DFT results

Crystal	Space group	System	Functional	Closest Ar-Ni contact [angstrom]	Closest Ar-Si contact [angstrom]	off-centre distance of Ar from the nearest Ni vacancy site [angstrom]
Ni$_{3}$Si (trinickel silicide)	Pm$\bar{3}$m, No. 221	argon interstitial, another low site, Ar takes a site of Si and pushes that atom out, Ar next to 11 Ni and 2 Si, host Si/Ni displaced off the lattice sites, 0.51 Å from the nearest ideal Si site	r2SCAN	2.34	2.43	2.9